Calculated properties

Ni2Pt2Al3Si5 (space group Fmm2, orthorhombic) by DFT-LDA (remark: doubtful: it includes the strain energy of another functional's geometry) -> energy of mixing ΔE_mix (reference states: NiPtAl4 and NiPtSi4, both in space group P4/mmm) -102.0 meV per atom